{"compound": "Si substituting for Ir at the Σ3 (111)[1-10] symmetric tilt grain boundary in IrAl with the CsCl structure", "system": "substitutional at the most open Ir site, one solute per 0.62 nm²", "method": "DFT-r2SCAN", "remark": "not checked against measurements", "segregation energy from a substitutional site in bulk IrAl (negative if bound) [eV]": -2.45}